Simulation summary

RPBE on rescaled r2SCAN geometries predicts that O migration by the interstitial mechanism in ScAl in Pm-3m (remark: not checked against measurements) has a migration energy for three-dimensional diffusion excluding zero-point energy of 1.86 eV and a migration energy Em for three-dimensional diffusion including r2SCAN ZPE of 1.85 eV.
RPBE on rescaled r2SCAN geometries gives fluorine hopping between interstitial positions in palladium silicide Pd2Si in No. 189 (remark: not checked against measurements) a migration energy for three-dimensional diffusion excluding zero-point energy of 1.92 eV and a migration energy Em for three-dimensional diffusion including r2SCAN ZPE of 1.92 eV.
r2SCAN+rVV10 on rescaled r2SCAN geometries predicts that helium hopping between interstitial positions in nickel silicide NiSi in No. 62 (on the way He takes a site of Si and pushes that atom out) (remark: not checked against measurements) has a migration energy for three-dimensional diffusion excluding zero-point energy of 1.11 eV and a migration energy Em for three-dimensional diffusion including r2SCAN ZPE of 1.05 eV.
RPBE on rescaled r2SCAN geometries predicts that nitrogen hopping between interstitial positions in nickel silicide Ni3Si in No. 221 (remark: not checked against measurements; reaching this path from the most stable site may cost more) has a migration energy for three-dimensional diffusion excluding zero-point energy of 1.04 eV and a migration energy Em for three-dimensional diffusion including r2SCAN ZPE of 1.00 eV.
r2SCAN+rVV10 on rescaled r2SCAN geometries predicts that hydrogen hopping between interstitial positions in Ni3Al intermetallic in No. 221 (remark: not checked against measurements; run without spin, though r2SCAN would give the crystal moments) has a migration energy for three-dimensional diffusion excluding zero-point energy of 1.17 eV and a migration energy Em for three-dimensional diffusion including r2SCAN ZPE of 1.21 eV.
RPBE on rescaled r2SCAN geometries gives fluorine hopping between interstitial positions in tantalum nitride TaN in No. 189 (on the way F takes a site of N and pushes that atom out) (remark: not checked against measurements; a lower path may have been missed) a migration energy for three-dimensional diffusion excluding zero-point energy of 4.07 eV and a migration energy Em for three-dimensional diffusion including r2SCAN ZPE of 4.06 eV.
r2SCAN gives sulfur hopping between interstitial positions in Mo in No. 229 (remark: not checked against measurements; the barrier differs much at the rougher settings that chose the path) a migration energy for three-dimensional diffusion excluding zero-point energy of 0.26 eV and a migration energy for three-dimensional diffusion including zero-point energy of 0.24 eV.
RPBE on rescaled r2SCAN geometries gives carbon hopping between interstitial positions in cobalt silicide CoSi in No. 198 (remark: not checked against measurements) a migration energy for three-dimensional diffusion excluding zero-point energy of 0.52 eV and a migration energy Em for three-dimensional diffusion including r2SCAN ZPE of 0.48 eV.
r2SCAN+rVV10 on rescaled r2SCAN geometries predicts that oxygen hopping between interstitial positions in tantalum nitride Ta2N in No. 162 (remark: not checked against measurements) has a migration energy for three-dimensional diffusion excluding zero-point energy of 2.07 eV and a migration energy Em for three-dimensional diffusion including r2SCAN ZPE of 2.08 eV.
RPBE on rescaled r2SCAN geometries gives Cl migration by the interstitial mechanism in RhAl in Pm-3m (remark: not checked against measurements; the small cell strains the interstitial, raising its energy; the small cell strains the saddle, raising its energy) a migration energy for three-dimensional diffusion excluding zero-point energy of 0.36 eV and a migration energy Em for three-dimensional diffusion including r2SCAN ZPE of 0.34 eV.
r2SCAN+rVV10 on rescaled r2SCAN geometries predicts that Cl migration by the interstitial mechanism in CuAl2 in I4/mcm (remark: not checked against measurements) has a migration energy for three-dimensional diffusion excluding zero-point energy of 2.03 eV and a migration energy Em for three-dimensional diffusion including r2SCAN ZPE of 2.02 eV.
RPBE on rescaled r2SCAN geometries predicts that fluorine hopping between interstitial positions in Al in No. 225 (remark: not checked against measurements) has a migration energy for three-dimensional diffusion excluding zero-point energy of 0.47 eV and a migration energy Em for three-dimensional diffusion including r2SCAN ZPE of 0.47 eV.
PBEsol on rescaled r2SCAN geometries predicts that helium hopping between interstitial positions in titanium silicide TiSi2 in No. 70 (remark: not checked against measurements) has a migration energy for three-dimensional diffusion excluding zero-point energy of 0.24 eV and a migration energy Em for three-dimensional diffusion including r2SCAN ZPE of 0.21 eV.
r2SCAN predicts that argon hopping between interstitial positions in NiAl intermetallic in No. 221 (remark: not checked against measurements; the small cell strains the interstitial, raising its energy; the small cell strains the saddle, raising its energy) has a migration energy for three-dimensional diffusion excluding zero-point energy of 0.18 eV and a migration energy for three-dimensional diffusion including zero-point energy of 0.16 eV.
PBEsol on rescaled r2SCAN geometries predicts that fluorine hopping between interstitial positions in OsAl intermetallic in No. 221 (remark: not checked against measurements) has a migration energy for three-dimensional diffusion excluding zero-point energy of 0.37 eV and a migration energy Em for three-dimensional diffusion including r2SCAN ZPE of 0.36 eV.
RPBE on rescaled r2SCAN geometries gives F migration by the interstitial mechanism in TiN in Fm-3m (remark: not checked against measurements) a migration energy for three-dimensional diffusion excluding zero-point energy of 0.96 eV and a migration energy Em for three-dimensional diffusion including r2SCAN ZPE of 0.93 eV.
r2SCAN+rVV10 on rescaled r2SCAN geometries gives hydrogen hopping between interstitial positions in titanium aluminum nitride TiAlN2 in No. 141 (remark: not checked against measurements) a migration energy for three-dimensional diffusion excluding zero-point energy of 0.49 eV and a migration energy Em for three-dimensional diffusion including r2SCAN ZPE of 0.40 eV.
RPBE on rescaled r2SCAN geometries gives nitrogen hopping between interstitial positions in Zr in No. 194 (remark: the same calculation in r2SCAN missed its lab check on diffusivities) a migration energy for three-dimensional diffusion excluding zero-point energy of 2.23 eV and a migration energy Em for three-dimensional diffusion including r2SCAN ZPE of 2.21 eV.
r2SCAN+rVV10 on rescaled r2SCAN geometries gives phosphorus hopping between interstitial positions in Ir in No. 225 (remark: not checked against measurements; the small cell strains the interstitial, raising its energy; the small cell strains the saddle, raising its energy) a migration energy for three-dimensional diffusion excluding zero-point energy of 2.31 eV and a migration energy Em for three-dimensional diffusion including r2SCAN ZPE of 2.29 eV.
RPBE on rescaled r2SCAN geometries gives hydrogen hopping between interstitial positions in Ag in No. 225 (remark: the same calculation in r2SCAN missed its lab check on activation energies) a migration energy for three-dimensional diffusion excluding zero-point energy of 0.13 eV and a migration energy Em for three-dimensional diffusion including r2SCAN ZPE of 0.19 eV.
r2SCAN predicts that Cl migration by the interstitial mechanism in ZrN in Fm-3m (at rest Cl takes a site of N and pushes that atom out) (remark: not checked against measurements; the small cell strains the interstitial, raising its energy; the small cell strains the saddle, raising its energy) has a migration energy for three-dimensional diffusion excluding zero-point energy of 2.21 eV and a migration energy for three-dimensional diffusion including zero-point energy of 2.20 eV.
RPBE on rescaled r2SCAN geometries gives hydrogen hopping between interstitial positions in Au in No. 225 (remark: the same calculation in r2SCAN missed its lab check on activation energies) a migration energy for three-dimensional diffusion excluding zero-point energy of 0.15 eV and a migration energy Em for three-dimensional diffusion including r2SCAN ZPE of 0.12 eV.
r2SCAN+rVV10 on rescaled r2SCAN geometries gives oxygen hopping between interstitial positions in Cu in No. 225 (remark: the same calculation in r2SCAN missed its lab check on diffusivities) a migration energy for three-dimensional diffusion excluding zero-point energy of 0.63 eV and a migration energy Em for three-dimensional diffusion including r2SCAN ZPE of 0.62 eV.
RPBE on rescaled r2SCAN geometries predicts that fluorine hopping between interstitial positions in Ta in No. 229 (remark: not checked against measurements) has a migration energy for three-dimensional diffusion excluding zero-point energy of 0.39 eV and a migration energy Em for three-dimensional diffusion including r2SCAN ZPE of 0.39 eV.
RPBE predicts that fluorine hopping between interstitial positions in Ni in No. 225 (ferromagnetic) (remark: not checked against measurements) has a migration energy for three-dimensional diffusion excluding zero-point energy of 0.45 eV and a migration energy for three-dimensional diffusion including zero-point energy of 0.42 eV.
r2SCAN gives S migration by the interstitial mechanism in RuAl in Pm-3m (remark: not checked against measurements) a migration energy for three-dimensional diffusion excluding zero-point energy of 1.13 eV and a migration energy for three-dimensional diffusion including zero-point energy of 1.11 eV.
RPBE on rescaled r2SCAN geometries gives oxygen hopping between interstitial positions in Pd in No. 225 (remark: the same calculation in r2SCAN missed its lab check on diffusivities; run without spin, though r2SCAN would give the crystal moments) a migration energy for three-dimensional diffusion excluding zero-point energy of 0.68 eV and a migration energy Em for three-dimensional diffusion including r2SCAN ZPE of 0.65 eV.
r2SCAN+rVV10 on rescaled r2SCAN geometries gives carbon hopping between interstitial positions in V in No. 229 (remark: the same calculation in r2SCAN missed its lab check on diffusivities; run without spin, though r2SCAN would give the crystal moments) a migration energy for three-dimensional diffusion excluding zero-point energy of 1.13 eV and a migration energy Em for three-dimensional diffusion including r2SCAN ZPE of 1.09 eV.
r2SCAN+rVV10 on rescaled r2SCAN geometries predicts that carbon hopping between interstitial positions in iridium silicide IrSi in No. 62 (remark: not checked against measurements) has a migration energy for three-dimensional diffusion excluding zero-point energy of 1.61 eV and a migration energy Em for three-dimensional diffusion including r2SCAN ZPE of 1.58 eV.
PBEsol on rescaled r2SCAN geometries gives H migration by the interstitial mechanism in Ti2N in P42/mnm (remark: not checked against measurements) a migration energy for three-dimensional diffusion excluding zero-point energy of 0.97 eV and a migration energy Em for three-dimensional diffusion including r2SCAN ZPE of 0.99 eV.
PBEsol on rescaled r2SCAN geometries gives He migration by the interstitial mechanism in W in Im-3m (remark: not checked against measurements) a migration energy for three-dimensional diffusion excluding zero-point energy of 0.07 eV and a migration energy Em for three-dimensional diffusion including r2SCAN ZPE of 0.06 eV.
r2SCAN+rVV10 on rescaled r2SCAN geometries predicts that oxygen hopping between interstitial positions in molybdenum silicide Mo3Si in No. 223 (remark: not checked against measurements) has a migration energy for three-dimensional diffusion excluding zero-point energy of 0.87 eV and a migration energy Em for three-dimensional diffusion including r2SCAN ZPE of 0.84 eV.